Calculated properties

* clean Cu(111) surface, surface Cu atom (bonded to 9 Cu, and to Si of the adsorbate; level with the adsorbate-free surface's top heavy atom; one of 3 alike) beside reacted SiI4 (split into ISi (on Cu) and 3 × I (on Cu)), surface coverage 1.14 nm⁻²: r2SCAN ΔSCF on r2SCAN+rVV10 geometries (remark: its lab check passed, but had no case like this; other products may be lower) binding energy of the Cu 2p3/2 photoemission line (zero at the Fermi level, calibrated using one measured line) 933.08 eV, Cu 2p3/2 binding energy shift relative to the substrate peak 0.28 eV, Cu 2p3/2 BE shift from the substrate line (initial-state part only) 0.36 eV, final-state contribution to the Cu 2p3/2 core-level shift relative to the substrate peak -0.08 eV